NiLi4F7 (space group F-43m, no. 216); r2SCAN; net magnetization 0.2 Bohr magnetons per atom
VWS3Se (space group P3m1, no. 156), +3% uniaxial strain along [11-20]; r2SCAN; net magnetization 0.2 Bohr magnetons per atom
Mn2AsCl (space group P4mm, no. 99); LDA (remark: not the ground state); net magnetization 0.7 Bohr magnetons per atom
MnCa4O6 (space group R-3c, no. 167); PBE+U; net magnetization 0.0 Bohr magnetons per atom
CsCl-type ZnEr, +2% uniaxial strain along [110]; PBE; net magnetization 1.2 Bohr magnetons per atom
HfV2N3 (space group P-3m1), on the lattice of HfZr2N3; PBE; net magnetization 0.2 Bohr magnetons per atom
In3Mn5O14 (space group P31m, no. 157); r2SCAN; net magnetization 0.7 Bohr magnetons per atom
orthorhombic PVO4 (space group Cmcm, no. 63), -3.6% uniaxial strain along [100], other dimensions held; PBE (remark: not the ground state); net magnetization 0.3 Bohr magnetons per atom